Simulation summary

* a single Bi adatom on bare RuAl(110): rev-vdW-DF2 d_min(adatom–Ru) at the lowest-energy adsorption site 2.67 Å, adsorption height at the most stable site, measured from the clean surface's topmost atom 2.20 Å, net Bader charge at the lowest-energy adsorption site 0.14 e, adatom local spin magnetic moment, magnitude, by Hirshfeld analysis at the energetically most favourable site 0.00 μB